Within r2SCAN, MgIn2TiO6 in R3, #146 is found to have a largest longitudinal e of 1.80 C/m², a largest longitudinal d of 8.4 pC/N, a largest shear d of 14.7 pC/N, a size of hydrostatic d of 7.9 pC/N, a largest longitudinal g of 50.2 mV m/N and a largest thickness coupling k2 of 8.2 %.
Within r2SCAN and HSE06, GaRuSbO6 in P4_2nm, #102 is found to have a largest longitudinal e of 0.15 C/m², a largest longitudinal d of 0.5 pC/N, a largest shear d of 1.1 pC/N, a size of hydrostatic d of 0.4 pC/N, a largest longitudinal g of 3.7 mV m/N and a largest thickness coupling k2 of 0.0 %.
HfTiO4 in P1 was studied in r2SCAN, where its largest longitudinal e equals 1.76 C/m², its largest longitudinal d equals 9.8 pC/N, its largest shear d equals 20.4 pC/N, its size of hydrostatic d equals 5.5 pC/N, its largest longitudinal g equals 33.4 mV m/N and its largest thickness coupling k2 equals 3.9 %.
Au3AsS3 in R3c was studied in r2SCAN, where its largest longitudinal e equals 0.39 C/m², its largest longitudinal d equals 12.8 pC/N, its largest shear d equals 12.5 pC/N, its size of hydrostatic d equals 6.9 pC/N, its largest longitudinal g equals 158 mV m/N and its largest thickness coupling k2 equals 4.3 %.
CaAs2S4 in P1 was studied in r2SCAN+rVV10 and r2SCAN, where its largest longitudinal e equals 0.85 C/m², its largest longitudinal d equals 23.0 pC/N, its largest shear d equals 53.8 pC/N, its size of hydrostatic d equals 17.7 pC/N, its largest longitudinal g equals 134 mV m/N and its largest thickness coupling k2 equals 7.8 %.
Within r2SCAN, Na4Ga3Si3O12Cl in P-43n, #218 is found to have a largest longitudinal e of 0.23 C/m², a largest longitudinal d of 3.8 pC/N, a largest shear d of 6.6 pC/N, a size of hydrostatic d of 0.0 pC/N, a largest longitudinal g of 80.7 mV m/N and a largest thickness coupling k2 of 1.1 %.
orthorhombic barium metagermanate was studied in r2SCAN, where its largest longitudinal e equals 0.08 C/m², its largest longitudinal d equals 1.1 pC/N, its largest shear d equals 4.1 pC/N, its size of hydrostatic d equals 0.0 pC/N, its largest longitudinal g equals 10.9 mV m/N and its largest thickness coupling k2 equals 0.1 %.
Within r2SCAN+rVV10 and r2SCAN, Zn3In2S6 in P3m1, #156 is found to have a largest longitudinal e of 0.79 C/m², a largest longitudinal d of 8.2 pC/N, a largest shear d of 7.0 pC/N, a size of hydrostatic d of 6.4 pC/N, a largest longitudinal g of 64.6 mV m/N and a largest thickness coupling k2 of 4.6 %.
Within r2SCAN+U and HSE06, Mg7Mn5O12 in P3m1, #156 is found to have a largest longitudinal e of 0.00 C/m², a largest longitudinal d of 0.0 pC/N, a largest shear d of 0.0 pC/N, a size of hydrostatic d of 0.0 pC/N, a largest longitudinal g of 0.0 mV m/N and a largest thickness coupling k2 of 0.0 %.
Ba2Ag2TeSF2 in P4mm was studied in r2SCAN, where its largest longitudinal e equals 0.05 C/m², its largest longitudinal d equals 1.0 pC/N, its largest shear d equals 2.6 pC/N, its size of hydrostatic d equals 0.1 pC/N, its largest longitudinal g equals 7.8 mV m/N and its largest thickness coupling k2 equals 0.0 %.
half-Heusler ZrCoSb in F-43m, #216 was studied in r2SCAN, where its largest longitudinal e equals 0.48 C/m², its largest longitudinal d equals 3.3 pC/N, its largest shear d equals 5.7 pC/N, its size of hydrostatic d equals 0.0 pC/N, its largest longitudinal g equals 14.1 mV m/N and its largest thickness coupling k2 equals 0.4 %.
AgGa2AsSe2 in I-4m2, #119 was studied in r2SCAN+rVV10 and r2SCAN, where its largest longitudinal e equals 0.11 C/m², its size of hydrostatic d equals 0.0 pC/N, its largest thickness coupling k2 equals 0.1 %, its largest shear thickness coupling k2 equals 0.6 %, its largest clamped film e31f equals 0.15 C/m² and its largest harvesting figure equals 0.2 GPa.